Computed values

Within LAK on r²SCAN geometries, a Ga atom (bonded to 4 O; 3.64 Å from the defect) at an O vacancy holding two H (charge 0; as two H on metals; the missing O was bonded to 1 Ga and 2 Zn; nearest metals Ga at 1.8 Å, Zn at 2.0 Å, Zn at 2.8 Å, In at 2.9 Å and Ga at 3.7 Å) in a-InGaZnO4 (low density, 4.75 g/cc) (remark: such values missed their lab check; a learned potential made the glass) is found to have a ⁷¹Ga NMR quadrupolar coupling parameter C_Q of -9.7 MHz.